DFT results

According to r2SCAN, Ti2RhPd [P4/mmm] has a field gradient Vzz (Pd) of 2.92 ×10²¹ V/m², a field gradient's asymmetry (Pd) of 0.00, a quadrupole coupling size (Pd) of 46.5 MHz and a highest NQR line (Pd) of 14.0 MHz. At the r2SCAN level, Co4Sb3As [Pmm2] shows a field gradient Vzz (As) of 5.29 ×10²¹ V/m², a field gradient's asymmetry (As) of 0.09, a quadrupole coupling size (As) of 39.8 MHz and a highest NQR line (As) of 19.9 MHz. At the r²SCAN+rVV10 level, Tl2HgTcCl8 [P-1] shows a field gradient Vzz (Tl) of -3.44 ×10²¹ V/m², a field gradient's asymmetry (Tl) of 0.86, a field gradient Vzz (Tc) of -1.02 ×10²¹ V/m², a field gradient's asymmetry (Tc) of 0.89, a quadrupole coupling size (Tc) of 3.18 MHz and a highest NQR line (Tc) of 0.495 MHz. According to r2SCAN, TiPt4Zn3 [Pmma] has a field gradient Vzz (Ti) of -1.59 ×10²¹ V/m², a field gradient's asymmetry (Ti) of 0.32, a quadrupole coupling size (Ti) of 9.49 MHz and a highest NQR line (Ti) of 2.01 MHz. According to r2SCAN, GdCo2In [Pmma] has a field gradient Vzz (Gd) of 8.71 ×10²¹ V/m², a field gradient's asymmetry (Gd) of 0.74, a quadrupole coupling size (Gd) of 267 MHz, a highest NQR line (Gd) of 145 MHz, a field gradient Vzz (In) of 4.95 ×10²¹ V/m² and a field gradient's asymmetry (In) of 0.30. According to r²SCAN+rVV10, Rb2HfBr2F4 [I4/mmm] has a field gradient Vzz (F) of -2.08 ×10²¹ V/m² and a field gradient's asymmetry (F) of 0.88. At the r2SCAN level, La4RhPd3 [Pmm2] shows a field gradient Vzz (Rh) of -5.98 ×10²¹ V/m² and a field gradient's asymmetry (Rh) of 0.78. At the r2SCAN level, Y2Pd4AlSn3 [P-4m2] shows a field gradient Vzz (Y) of 2.74 ×10²¹ V/m², a field gradient's asymmetry (Y) of 0.62, a field gradient Vzz (Al) of -1.19 ×10²¹ V/m², a field gradient's asymmetry (Al) of 0.00, a quadrupole coupling size (Al) of 4.22 MHz and a highest NQR line (Al) of 1.27 MHz.